ordered MoS0.5Se0.75Te0.75 in P3m1
functional: rev-vdW-DF2
unit-cell edge length a: 3.350 Å
c-axis length: 26.50 Å

Nb3S3Te2Se, sheet
functional: PBEsol
remark: doubtful
WF: 5.1 eV

MgAl2O4 spinel, neutral missing aluminum atom (V_Al), 28-atom simulation cell, with respect to the elemental phases
functional: PBE
defect formation energy: 11.6 eV

chalcopyrite BeSnP2
functional: HSE06@PBE
theoretical direct band gap: 1.680 eV

NaPd3O4 in Pm-3n
functional: r²SCAN
average DOS within approximately ±0.4 eV of the Fermi level: 0.389 states/eV per atom

niobium tungsten sulfide NbWS4 in P-6m2, neutral tungsten antisite on the niobium site (W_Nb), 24-atom simulation cell, with respect to the elemental phases
functional: PBE+D3(BJ)
defect formation energy: 0.5 eV

WMoSi4 in P4/mmm
functional: PBEsol
average DOS within approximately ±0.2 eV of the Fermi level: 0.087 states/eV per atom

Fe-Co-Pt compound FeCo2Pt in Pmmm, neutral iron antisite on the platinum site (Fe_Pt), 32-atom simulation cell, with respect to the elemental phases
functional: PET-OMat-S (machine-learned potential)
defect formation energy: 0.4 eV

ordered Sn0.5Ge0.25Si0.25 in C2/m
functional: PBE
theoretical band gap: 0.0 eV

15R-ZnS, gallium on the zinc site (Ga_Zn) (site 3 of 5), 20% Ga doping
functional: PBE
theoretical largest E_g near the Fermi energy: 0.997 eV
theoretical occupied-unoccupied gap: 0.000 eV
observed: undoped ZnS (sphalerite, F-43m): band gap = 3.54 eV (298 K)

bismuth vanadium selenide BiVSe4 in P-6m2, tin on the bismuth site (Sn_Bi), 1-in-4 replacement
functional: PBE+D3(BJ)
unit-cell edge length a: 3.498 Å
c-axis length: 12.92 Å
⟨d⟩ from the doped site to its 6 NNs: 2.770 Å
relative change in volume per atom: -0.828 %

ordered Mg0.5Zn0.5GeO3 in Cm
functional: PBEsol
cell volume per atom: 11 A^3/atom

alpha-Ga2O3 in R-3c, (0001) surface, 6.8 Å film
functional: LDA
CBM depth below vacuum: 4.6 eV
observed: Ga2O3 (β): electron affinity = 4 eV (bulk)

ordered AlAs0.5Sb0.5 in P3m1, (11-20) surface plane, 10.4 Å slab
functional: PBE+D3
ionization energy: 5.0 eV

Au-Ag-In compound AuAg9In2 in P4/mmm, neutral gold antisite on the indium site (Au_In), 24-atom simulation cell
functional: r2SCAN+D3(BJ)
remark: doubtful
average DOS within approximately ±0.4 eV of the Fermi level: 0.254 states/eV per atom

lithium palladium hydride Li2PdH4 in I4/mmm, (101) surface plane, 7.4 Å slab
functional: HSE06
ionization energy: 6.3 eV